DFT results

Task: estimate the r²SCAN result for Mo4Co3Ir3 (P3m1).
Answer: density of states within about 0.2 eV of the Fermi level 0.920 states/eV per atom, spin polarisation near the Fermi level -18.16 % and largest spin moment on one atom 1.973 μB

Q: What does rVV10 give for Se2 V5 (I4/mmm) (+1.5% shear strain between [100] and [001])?
A: The density of states within about 0.2 eV of the Fermi level is 1.013 states/eV per atom, the energy relative to the unstrained cell is 0.094 meV/atom and the shear stress is 0.149 GPa.

Q: What does MS0 give for Nb5Te2 (I4/mmm) (+1% biaxial strain in the (001) plane)?
A: The density of states within about 0.2 eV of the Fermi level is 0.837 states/eV per atom.

Task: estimate the GGA-PBEsol result for Cr1 Sn2 (P6_222) (-0.75% biaxial strain in the (0001) plane).
Answer: density of states within about 0.2 eV of the Fermi level 0.735 states/eV per atom, spin polarisation near the Fermi level 18.06 %, largest spin moment on one atom 2.456 μB, energy relative to the unstrained cell 1.463 meV/atom and mean in-plane stress, positive in tension -1.250 GPa

Task: estimate the HSE result for Pt3 S1 Se3 Te2 (Cm).
Answer: density of states within about 0.2 eV of the Fermi level 0.199 states/eV per atom

Q: What does HSE12s give for Fe1 Re5 (Cmmm) (on the lattice of Mn5Fe)?
A: The density of states within about 0.2 eV of the Fermi level is 0.479 states/eV per atom.

Q: What does GGA-PBEsol give for Au1 Ba2 S6 Sc1 (Fm-3m)?
A: The density of states within about 0.2 eV of the Fermi level is 0.559 states/eV per atom.

Q: What does LDA give for Au1 Ce1 Ge1 (P6_3mc) (remark: doubtful: the average over energy may be far from the value at the Fermi level itself, and can even change the other way)?
A: The density of states within about 0.2 eV of the Fermi level is 3.381 states/eV per atom.

Task: estimate the PBEsol+D3 result for Cs1 K1 Mg1 Pb1 (Ama2).
Answer: density of states within about 0.2 eV of the Fermi level 0.392 states/eV per atom

Task: estimate the LDA result for MoTiCSi (R3m) (at 3 GPa).
Answer: density of states within about 0.2 eV of the Fermi level 0.776 states/eV per atom and mean Fermi velocity 3.419 10⁵ m/s

Q: What does OFR2 give for Cu1 Er1 O3 (R-3c) (remark: not the ground state)?
A: The density of states within about 0.2 eV of the Fermi level is 0.242 states/eV per atom, the spin polarisation near the Fermi level is -2.45 % and the largest spin moment on one atom is 2.852 μB.

Q: What does MS0 give for Hf3TaBi2As2 (P3m1)?
A: The density of states within about 0.2 eV of the Fermi level is 0.350 states/eV per atom.

Task: estimate the BLYP result for distrontium cuprate (Sr2CuO3) (Immm) (+1.5% biaxial strain in the (100) plane).
Answer: density of states within about 0.2 eV of the Fermi level 0.122 states/eV per atom

Q: What does LDA (VWN) give for Si1 V1 (P2_13)?
A: The density of states within about 0.2 eV of the Fermi level is 0.510 states/eV per atom.

Task: estimate the LDA result for Ir5 Rh3 (I-4m2).
Answer: density of states within about 0.2 eV of the Fermi level 1.064 states/eV per atom

Q: What does r²SCAN give for Au3 Cu4 Si1 (P4/mmm) (at 9 GPa)?
A: The density of states within about 0.2 eV of the Fermi level is 0.275 states/eV per atom.

Q: What does r2SCAN+SOC give for Mo3 Nb2 (R-3m)?
A: The density of states within about 0.2 eV of the Fermi level is 0.523 states/eV per atom.

Task: estimate the TPSS result for Tl1 Y3 (Pm-3m) (+1.5% biaxial strain in the (111) plane).
Answer: density of states within about 0.2 eV of the Fermi level 1.514 states/eV per atom, mean Fermi velocity 2.226 10⁵ m/s, energy relative to the unstrained cell 3.887 meV/atom and mean in-plane stress, positive in tension 1.419 GPa

Q: What does r²SCAN give for Hf3 Pd1 Sb2 Zr3 (P-62m) (+3% biaxial strain in the (0001) plane)?
A: The density of states within about 0.2 eV of the Fermi level is 0.492 states/eV per atom, the energy relative to the unstrained cell is 27.07 meV/atom and the mean in-plane stress, positive in tension is 6.575 GPa.

Q: What does r²SCAN give for Cu2GeTe3 (Imm2)?
A: The density of states within about 0.2 eV of the Fermi level is 0.154 states/eV per atom and the energy relative to the Cc structure is -3.01 meV/atom.

Task: estimate the GGA-PBEsol result for Mo1 S3 Sr1 (Pm-3m) (at 3 GPa).
Answer: density of states within about 0.2 eV of the Fermi level 0.481 states/eV per atom

Q: What does LDA (VWN) give for In1 Pt1 Si1 (P4/nmm) (+1.5% uniaxial strain along [110])?
A: The density of states within about 0.2 eV of the Fermi level is 0.346 states/eV per atom.

Task: estimate the GGA-PBEsol result for Pt8 Ta1 Zr1 (Cmmm) (remark: doubtful: the k-mesh, or the interpolation on it, may be too coarse).
Answer: density of states within about 0.2 eV of the Fermi level 1.174 states/eV per atom

Task: estimate the AM05 result for Mn1 Nb2 Zr1 (P4/mmm) (+4.5% uniaxial strain along [110]).
Answer: density of states within about 0.2 eV of the Fermi level 0.967 states/eV per atom and mean Fermi velocity 3.469 10⁵ m/s